Within r²SCAN+rVV10, an As dopant on an O site (As(O)) (4-fold site) in pyrochlore In2Ge2O7 (1 in 28) is found to have a net magnetic moment of the simulation cell (spin only) of 1 μB and a highest spin magnetic moment among all atomic sites of 0.273 μB.
monoclinic As2Te3 was studied in SOGGA11, where its theoretical largest energy gap near the Fermi level equals 0.406 eV and its theoretical E_gap (HOMO-LUMO) equals 0.406 eV. Experiment gives it a band gap of 1.0 eV (monoclinic, 0 K).